Task: estimate the DFT (PBE) result for OsSe2 [Pnnm] (remark: doubtful: it includes the strain energy of another functional's geometry).
Answer: E_form -0.2 eV per atom
When OsSe2 (cubic, Pa-3) is measured, the formation enthalpy is -120.1 kJ/mol (298 K).

Task: estimate the DFT (PBEsol) result for RbTlO2 [R-3m].
Answer: E_form -1.1 eV per atom

Task: estimate the DFT-LDA result for fluorite TiO2 [Fm-3m] (remark: doubtful: it includes the strain energy of another functional's geometry).
Answer: E_form -3.2 eV per atom
When TiO2 (phase not stated) is measured, the formation enthalpy is -940 kJ/mol, or -3.25 eV/atom (298 K).

Task: estimate the rSCAN result for MgZnSe2 [P3m1].
Answer: E_form -1.1 eV per atom

Q: What does PET-OMAD-S (machine-learned potential) give for HfNb3C4 [Pm-3m]?
A: The E_form is -0.7 eV per atom.

Q: What does DFT (PBEsol) give for WMoCSi [P3m1]?
A: The E_form is -0.1 eV per atom.

Task: estimate the DFT (PBEsol) result for Mg2Ni3B [R-3m].
Answer: E_form -0.2 eV per atom

Task: estimate the DFT-LDA result for RuO2 [P42/mnm].
Answer: E_form -1.5 eV per atom
In experiments on it, the formation enthalpy is -305 kJ/mol.